First-principles data

compound & case & method & result \\
\hline
hydroxyl-terminated bixbyite Y$_{2}$O$_{3}$(111) (3.1 bridging OH nm⁻²) with an additional 0.5 HCl nm⁻² adsorbed & periodic surface cell, 1.94 nm² in area & r2SCAN+rVV10 & average Bader charge on added Cl atoms coordinated to 3 Y -0.83 e; mean Cl-Y bond length for added Cl bonded to 3 Y 2.985 Å \\
ethylcyclopentadienyl adlayer on the mixed Al/Ru-terminated RuAl(110) surface & slab area 1.01 × 10⁻¹⁴ cm² per cell & rev-vdW-DF2 & work function for an areal density of 1.0 adsorbates per nm² 3.98 eV; mean Bader charge per adsorbate at 1.0 per nm² -0.74 e; work function for an areal density of 2.0 adsorbates per nm² 3.57 eV; mean Bader charge per adsorbate at 2.0 per nm² -0.74 e; work function for an areal density of 3.0 adsorbates per nm² 3.48 eV; mean Bader charge per adsorbate at 3.0 per nm² -1.03 e \\